crystal & space group & system & theory & remark & result \\
\hline
tantalum arsenide & I4₁md, no. 109 & substrate-free layer, 0.45 nm thick, parallel to the (112) plane, 4-atomic-layer slab, asymmetrically terminated, topmost layer Ta, 300 K, J ∥ [111̄] & r2SCAN & not checked against measurements; gapped, so only thermal carriers conduct and the value is very unsure & ballistic conductance per width 0.0422 G₀/nm; ballistic conductance per cross-sectional area 0.0073 ×10¹⁵ S/m²; ratio to the bulk's ballistic conductance per area 0.296; ratio to the bulk's conductivity (at the same constant relaxation time) 0.165 \\
titanium disilicide & Fddd, no. 70 & substrate-free layer, 0.64 nm thick, parallel to the (001) plane, short axis a, long axis c, 3 layers of atoms, ordered O adsorption on the top surface only, areal density 5.1 at./nm², temperature 300 K, transport direction [11̄0] & RPBE on rescaled r2SCAN geometries & not checked against measurements & ballistic conductance per width (Fermi level shifted by -0.2 eV) 2.07 G₀/nm; ballistic conductance per width (Fermi level shifted by -0.1 eV) 1.83 G₀/nm; ballistic conductance per width (Fermi level shifted by +0.1 eV) 3.29 G₀/nm; ballistic conductance per width (Fermi level shifted by +0.2 eV) 3.95 G₀/nm \\
tungsten disilicide & I4/mmm, no. 139 & substrate-free layer, 1.36 nm thick, parallel to the (110) plane, number of atomic layers: 6, T: 300 K, transport axis: [11̄1̄] & PBEsol + non-self-consistent spin-orbit coupling on rescaled r2SCAN geometries & not checked against measurements & ballistic conductance per width 7.08 G₀/nm; ballistic conductance per cross-sectional area 0.403 ×10¹⁵ S/m²; ratio to the bulk's ballistic conductance per area 2.46; ratio to the bulk's conductivity (at the same constant relaxation time) 1.05 \\
platinum & Fm3̄m, no. 225 & substrate-free layer, 2.94 nm thick, parallel to the (111) plane, number of atomic layers: 13, T: 300 K, transport axis: [12̄1] & PBEsol + non-self-consistent spin-orbit coupling & not checked against measurements & ballistic conductance per width 56.5 G₀/nm; ballistic conductance per cross-sectional area 1.49 ×10¹⁵ S/m²; ratio to the bulk's ballistic conductance per area 0.840; ratio to the bulk's conductivity (at the same constant relaxation time) 0.739 \\
nickel monosilicide & Pnma, no. 62 & substrate-free layer, 1.28 nm thick, parallel to the (100) plane, 20 atomic planes, Si termination top and bottom, bulk-truncated d_12(Si–Ni) = 0.87 Å, 300 K, I ∥ [010] & r2SCAN & not checked against measurements & ballistic conductance per width (Fermi level shifted by -0.2 eV) 10.1 G₀/nm; ballistic conductance per width (Fermi level shifted by -0.1 eV) 10.0 G₀/nm; ballistic conductance per width (Fermi level shifted by +0.1 eV) 7.64 G₀/nm; ballistic conductance per width (Fermi level shifted by +0.2 eV) 8.43 G₀/nm \\
scandium trialuminide & Pm3̄m, no. 221 & substrate-free layer, 0.61 nm thick, parallel to the (100) plane, thickness 3 atomic layers, two Al-terminated surfaces, plus an ordered top-side H adlayer, areal density 6 at./nm², T = 300 K, I ∥ [011] & PBEsol on rescaled r2SCAN geometries & not checked against measurements & ballistic conductance per width 5.45 G₀/nm; ballistic conductance per cross-sectional area 0.691 ×10¹⁵ S/m²; ratio to the bulk's ballistic conductance per area 1.20; ratio to the bulk's conductivity (at the same constant relaxation time) 0.961; ratio to the clean film's ballistic conductance (along the same crystal direction) 0.978 \\
gold & Fm3̄m, no. 225 & substrate-free layer, 3.06 nm thick, parallel to the (110) plane, number of atomic layers: 21, T: 300 K, transport axis: [001] & RPBE on rescaled r2SCAN geometries & not checked against measurements & ballistic conductance per width (Fermi level shifted by -0.2 eV) 27.7 G₀/nm; ballistic conductance per width (Fermi level shifted by -0.1 eV) 28.3 G₀/nm; ballistic conductance per width (Fermi level shifted by +0.1 eV) 29.0 G₀/nm; ballistic conductance per width (Fermi level shifted by +0.2 eV) 28.8 G₀/nm \\
cobalt aluminide & Pm3̄m, no. 221 & substrate-free layer, 0.42 nm thick, parallel to the (100) plane, conduction along [011] at 300 K, 3 layers of atoms, each face ending in aluminum & RPBE on rescaled PBEsol geometries & not checked against measurements & ballistic conductance per width (Fermi level shifted by -0.2 eV) 4.33 G₀/nm; ballistic conductance per width (Fermi level shifted by -0.1 eV) 4.56 G₀/nm; ballistic conductance per width (Fermi level shifted by +0.1 eV) 5.54 G₀/nm; ballistic conductance per width (Fermi level shifted by +0.2 eV) 6.00 G₀/nm \\
tantalum metal & Im3̄m, no. 229 & substrate-free layer, 0.7 nm thick, parallel to the (110) plane, slab of 3 atomic layers, ordered N adlayer (6.5 atoms/nm²) on the top surface, 300 K, transport along [001] & PBEsol + non-self-consistent spin-orbit coupling on rescaled r2SCAN geometries & not checked against measurements & ballistic conductance per width 9.49 G₀/nm; ballistic conductance per cross-sectional area 1.06 ×10¹⁵ S/m²; ratio to the bulk's ballistic conductance per area 0.567; ratio to the bulk's conductivity (at the same constant relaxation time) 0.426; ratio to the clean film's ballistic conductance (along the same crystal direction) 0.582 \\
ruthenium metal & P6₃/mmc, no. 194 & substrate-free layer, 0.7 nm thick, parallel to the (101̄0) plane, 6-atomic-layer film at 300 K, current flow parallel to [0001], two Ru-terminated surfaces with a first interlayer distance of 0.78 Å as cleaved, 8.7 Cl adatoms per nm² in an ordered array on the upper one & r2SCAN & not checked against measurements; magnetic here, unlike the bulk, perhaps spuriously; functionals differ widely on its moments; the adsorbed atoms are so close that they probably repel and overlap & ballistic conductance per width 8.26 G₀/nm; ballistic conductance per cross-sectional area 0.910 ×10¹⁵ S/m²; ratio to the bulk's ballistic conductance per area 0.541; ratio to the bulk's conductivity (at the same constant relaxation time) 0.271; share of the ballistic conductance in the majority spin channel 49 %; ratio to the clean film's ballistic conductance (along the same crystal direction) 0.803 \\
Mo & Im-3m & free-standing 3 nm thick (100) film, 19 atomic layers, 300 K, current along [001] & PBEsol on rescaled r2SCAN geometries & not checked against measurements & ballistic conductance per width (Fermi level shifted by -0.2 eV) 34.4 G₀/nm; ballistic conductance per width (Fermi level shifted by -0.1 eV) 31.6 G₀/nm; ballistic conductance per width (Fermi level shifted by +0.1 eV) 32.4 G₀/nm; ballistic conductance per width (Fermi level shifted by +0.2 eV) 36.9 G₀/nm \\
molybdenum phosphide & P6̄m2, no. 187 & substrate-free layer, 1.11 nm thick, parallel to the (0001) plane, conduction along [112̄0] at 300 K, 7 layers of atoms, each face ending in phosphorus & r2SCAN & not checked against measurements; very sensitive to the Fermi level & ballistic conductance per width 3.74 G₀/nm; ballistic conductance per cross-sectional area 0.260 ×10¹⁵ S/m²; ratio to the bulk's ballistic conductance per area 0.434; ratio to the bulk's conductivity (at the same constant relaxation time) 0.254 \\
tantalum mononitride & P6̄m2, no. 187 & substrate-free layer, 0.72 nm thick, parallel to the (0001) plane, conduction along [112̄0] at 300 K, 5 layers of atoms, each face ending in tantalum & RPBE on rescaled r2SCAN geometries & not checked against measurements; functionals differ widely on its moments & ballistic conductance per width 8.19 G₀/nm; ballistic conductance per cross-sectional area 0.872 ×10¹⁵ S/m²; ratio to the bulk's ballistic conductance per area 21.1; ratio to the bulk's conductivity (at the same constant relaxation time) 18.9 \\
copper & Fm3̄m, no. 225 & substrate-free layer, 1.24 nm thick, parallel to the (111) plane, slab of 6 atomic layers, ordered N adlayer (9 atoms/nm²) on the top surface, 300 K, transport along [12̄1] & PBEsol on rescaled r2SCAN geometries & not checked against measurements & ballistic conductance per width (Fermi level shifted by -0.2 eV) 13.7 G₀/nm; ballistic conductance per width (Fermi level shifted by -0.1 eV) 14.3 G₀/nm; ballistic conductance per width (Fermi level shifted by +0.1 eV) 12.9 G₀/nm; ballistic conductance per width (Fermi level shifted by +0.2 eV) 11.7 G₀/nm \\
cobalt disilicide & Fm3̄m, no. 225 & substrate-free layer, 1.24 nm thick, parallel to the (100) plane, thickness 9 atomic layers, two Si-terminated surfaces, plus an ordered top-side N adlayer, areal density 7.1 at./nm², T = 300 K, I ∥ [001] & RPBE on rescaled r2SCAN geometries & not checked against measurements & ballistic conductance per width 9.25 G₀/nm; ballistic conductance per cross-sectional area 0.571 ×10¹⁵ S/m²; ratio to the bulk's ballistic conductance per area 0.725; ratio to the bulk's conductivity (at the same constant relaxation time) 0.595; ratio to the clean film's ballistic conductance (along the same crystal direction) 0.623 \\
RuAl & Pm-3m & free-standing 0.21 nm thick (110) film, 1 atomic layer, 300 K, current along [1-10] & RPBE on rescaled r2SCAN geometries & not checked against measurements & ballistic conductance per width (Fermi level shifted by -0.2 eV) 5.00 G₀/nm; ballistic conductance per width (Fermi level shifted by -0.1 eV) 4.86 G₀/nm; ballistic conductance per width (Fermi level shifted by +0.1 eV) 4.54 G₀/nm; ballistic conductance per width (Fermi level shifted by +0.2 eV) 4.37 G₀/nm \\
W & Im-3m & free-standing 0.67 nm thick (110) film, 3 atomic layers, 300 K, current along [1-1-1] & RPBE on rescaled r2SCAN geometries & not checked against measurements & ballistic conductance per width (Fermi level shifted by -0.2 eV) 13.4 G₀/nm; ballistic conductance per width (Fermi level shifted by -0.1 eV) 12.9 G₀/nm; ballistic conductance per width (Fermi level shifted by +0.1 eV) 11.8 G₀/nm; ballistic conductance per width (Fermi level shifted by +0.2 eV) 12.0 G₀/nm \\
niobium arsenide & I4₁md, no. 109 & substrate-free layer, 0.59 nm thick, parallel to the (001) plane, asymmetric slab of 4 atomic layers, ordered F adlayer (8.3 atoms/nm²) on the Nb-terminated top surface, 300 K, transport along the higher-conductivity in-plane <100> direction & PBEsol + non-self-consistent spin-orbit coupling on rescaled r2SCAN geometries & not checked against measurements; functionals differ widely on its moments & ballistic conductance per width 5.72 G₀/nm; ballistic conductance per cross-sectional area 0.759 ×10¹⁵ S/m²; ratio to the bulk's ballistic conductance per area 16.4; ratio to the bulk's conductivity (at the same constant relaxation time) 13.8 \\
copper dialuminide & I4/mcm, no. 140 & substrate-free layer, 0.75 nm thick, parallel to the (101) plane, 12 atomic planes, Al termination top and bottom, bulk-truncated d_12(Al–Cu) = 0.34 Å, 300 K, I ∥ [11̄1̄] & RPBE on rescaled r2SCAN geometries & not checked against measurements & ballistic conductance per width (Fermi level shifted by -0.2 eV) 6.50 G₀/nm; ballistic conductance per width (Fermi level shifted by -0.1 eV) 6.05 G₀/nm; ballistic conductance per width (Fermi level shifted by +0.1 eV) 6.97 G₀/nm; ballistic conductance per width (Fermi level shifted by +0.2 eV) 7.72 G₀/nm \\
niobium metal & Im3̄m, no. 229 & substrate-free layer, 0.67 nm thick, parallel to the (111) plane, number of atomic layers: 7, T: 300 K, transport axis: [101̄] & PBEsol on rescaled r2SCAN geometries & not checked against measurements; functionals differ widely on its moments & ballistic conductance per width 6.00 G₀/nm; ballistic conductance per cross-sectional area 0.700 ×10¹⁵ S/m²; ratio to the bulk's ballistic conductance per area 0.366; ratio to the bulk's conductivity (at the same constant relaxation time) 0.211 \\
aluminum & Fm3̄m, no. 225 & substrate-free layer, 1.2 nm thick, parallel to the (100) plane, number of atomic layers: 6, T: 300 K, transport axis: [011] & PBEsol on rescaled r2SCAN geometries & not checked against measurements & ballistic conductance per width 22.3 G₀/nm; ballistic conductance per cross-sectional area 1.43 ×10¹⁵ S/m²; ratio to the bulk's ballistic conductance per area 0.983; ratio to the bulk's conductivity (at the same constant relaxation time) 0.911 \\
iridium monosilicide & Pnma, no. 62 & substrate-free layer, 0.55 nm thick, parallel to the (100) plane, 6 atomic planes, Si termination top and bottom, bulk-truncated d_12(Si–Ir) = 1.00 Å, 300 K, I ∥ [001] & RPBE on rescaled r2SCAN geometries & not checked against measurements & ballistic conductance per width 3.06 G₀/nm; ballistic conductance per cross-sectional area 0.424 ×10¹⁵ S/m²; ratio to the bulk's ballistic conductance per area 1.31; ratio to the bulk's conductivity (at the same constant relaxation time) 1.54 \\
nickel monoaluminide & Pm3̄m, no. 221 & substrate-free layer, 1.07 nm thick, parallel to the (111) plane, thickness 13 atomic layers, two Al-terminated surfaces, plus an ordered top-side Cl adlayer, areal density 7.1 at./nm², T = 300 K, I ∥ [12̄1] & PBEsol on rescaled r2SCAN geometries & not checked against measurements & ballistic conductance per width 9.53 G₀/nm; ballistic conductance per cross-sectional area 0.687 ×10¹⁵ S/m²; ratio to the bulk's ballistic conductance per area 0.655; ratio to the bulk's conductivity (at the same constant relaxation time) 0.511; ratio to the clean film's ballistic conductance (along the same crystal direction) 1.01 \\
zirconium mononitride & Fm3̄m, no. 225 & substrate-free layer, 0.49 nm thick, parallel to the (110) plane, number of atomic layers: 3, T: 300 K, transport axis: [11̄0] & PBEsol on rescaled r2SCAN geometries & not checked against measurements & ballistic conductance per width 4.93 G₀/nm; ballistic conductance per cross-sectional area 0.792 ×10¹⁵ S/m²; ratio to the bulk's ballistic conductance per area 0.692; ratio to the bulk's conductivity (at the same constant relaxation time) 0.347; share of the ballistic conductance in the majority spin channel 64 % \\